CdAl4Sb4S in #160, Se dopant on a Sb site (site 3 of 4), 1-in-16 replacement; B1WC (remark: doubtful); theoretical widest gap near the Fermi level 0.704 eV; net spin moment of the cell 0.000 μB; largest spin moment on one atom 0.000 μB
Ag2GeTe3 in #9, Nb dopant on a Ge site, 1-in-6 replacement; LDA (remark: doubtful: it includes the strain energy of another functional's geometry); substitution energy 0.3 eV
calcium magnesium nitride (Ca3MgN) in #221, Fe dopant on a Mg site, 1-in-8 replacement; r2SCAN+rVV10 (remark: doubtful: the cells may be in different spin or electronic states, so their differences needn't come from the stated change); density of states within about 0.4 eV of the Fermi level 0.485 states/eV per atom
InGa3N2Sb2 in #160; BEEF-vdW; density of states within about 0.2 eV of the Fermi level 0.212 states/eV per atom
In3Ga3As4Sb2 in #6, Te dopant on an As site (site 4 of 4), 1-in-8 replacement; LDA (remark: doubtful); substitution energy 0.2 eV
β-CuI in #164, freestanding sheet, 1L nanosheet; v2-sregTM; ionization energy 4.9 eV; vs lab value: CuI (F-43m): ionisation energy 6 eV (photoemission threshold)
Y6PtIn2 intermetallic in #189; AM05; density of states within about 0.4 eV of the Fermi level 1.378 states/eV per atom
Rh4CoAl5 intermetallic in #123; SevenNet-0 (machine-learned potential); formation energy -1.0 eV/atom